DFT results

Task: estimate the r2SCAN+rVV10 shifted to the HSE06 gap result for C6H20N3O8P (P21).
Answer: real part of the refractive index for E ∥ b at 589 nm 1.53, RI at 589 nm (vibration direction 6° from a) 1.61 and refractive index (589 nm, nearly ⊥ ab plane) 1.64